Computed values

Ge₇Si (Amm2)
functional: DFT-PBEsol
remark: doubtful: the gap is so narrow that the bands may be crossed or inverted
calculated band gap: 0.12 eV

Bi₂SbS₃ (P3̄m1), at 2 GPa
functional: PBE+D3(BJ)
calculated band gap: 0.00 eV